First-principles data

HF-assisted water attack on SiH(SiH3)2–Br (molecular model of halogen-etched silicon) with Si–Br bond rupture in aqueous solution, associative pathway, 3 additional explicit waters, etchant concentration 1 mol/L | ωB97M-V/C-PCM//B3LYP-D4 (remark: this method missed its lab check; no saddle was found, so a constrained structure stands in for it) | free energy of the Si–O bond-forming transition state TS1 relative to the isolated reactants at 25 °C: 32.5 kJ mol⁻¹
aqueous cleavage of the Si-N bond of Si(SiH3)(NH2)2-NHSiH3 (a cluster model of silicon-rich nitride) by HF, associative pathway, 3 additional explicit waters, etchant concentration 1 mol/L | PBE0-D3(BJ)/SMD//B3LYP-D4 (remark: this method missed its lab check; in ωB97M-V/SMD it lies below a neighboring minimum, so is no barrier from that side) | free energy of the Si–F bond-forming transition state TS1 relative to the isolated reactants at 25 °C: 10.6 kJ mol⁻¹ | ΔG(TS2, 2 H transfers) vs. separated reactants at 25 °C: -7.9 kJ mol⁻¹ | ΔG_TS4 relative to the sum of the isolated reactants (H transfer, T = 25 °C): -20.0 kJ mol⁻¹ | free energy of the sixth transition state (Si-N bond breaking) relative to the isolated reactants at 25 °C: -10.1 kJ mol⁻¹
oxidation of the Si–Si bond in the silicon cluster model Si(SiH3)2F-SiH3 by HO2⁻ in aqueous solution, extra explicit H2O: 3, etchant: 1 mol/L, reaction type: multistep oxidation | PBE0-D3(BJ)/SMD//B3LYP-D4 (remark: this method missed its lab check; no saddle was found, so a constrained structure stands in for it) | free energy of the Si–O bond-forming transition state TS1 relative to the isolated reactants at 25 °C: 27.7 kJ mol⁻¹
the aqueous cleavage of the Ge-Si bond of GeHF2-SiH3 (a cluster model of SiGe) by F⁻, 3 further explicit waters, etchant at 1 mol/L, associative path | ωB97M-V/C-PCM//B3LYP-D4 (remark: this method missed its lab check; no saddle was found, so a constrained structure stands in for it; in ωB97M-V/SMD it lies below a neighboring minimum, so is no barrier from that side) | free energy of the Ge–F bond-forming transition state TS1 relative to the isolated reactants at 25 °C: 39.1 kJ mol⁻¹